Simulation summary

Compound, System, Method, Remark, Result
gas-phase reaction Zr(NMe2)3(OtBu) → Zr(NMe2)2(OtBu) + NMe2, -, PBE0-D3(BJ), -, Zr-N bond distance to the departing ligand in the reactant complex 2.047 Å; cumulative Wiberg-Mayer bond order of the leaving ligand to the remaining fragment 0.95; relaxed bond force constant k_relaxed for the bond that dissociates 281 N/m; Bader charge of the leaving ligand in the reactant -0.59 e; electronic dissociation energy to unrelaxed fragments 389 kJ/mol
a vacancy of Mo beside an adatom of H in free-standing monolayer 2H-MoSe2, -, dielectric-dependent range-separated hybrid r2SCAN, such values missed their lab check, ε(-1/-2) − E_v 2.26 eV; E_c − ε(-1/-2) 0.17 eV; (-1/-2) charge transition level relative to the vacuum level -3.72 eV
transition state of the gas-phase reaction SiCl3(CH2CH2CH3) + cyclo[NHSiH2NHSiH2] → SiCl2(CH2CH2CH3)(cyclo[NSiH2NHSiH2]) + HCl, singlet path; second reactant: a molecular model of a silazane ring of two Si; surface modeled: silicon nitride, ωB97X-D3(BJ), -, modulus of the imaginary frequency ω‡ 127 1/cm; sum of Hirshfeld atomic charges Σq over the fragment from reactant 1 -0.28 e
CCHCHCCCH₂CH₂CO on Ir(211), -, optB88-vdW//rev-vdW-DF2, the same calculation in rev-vdW-DF2 missed its lab check, formation energy w.r.t. CH₄(g) + H₂O(g) + H₂(g) 6.72 eV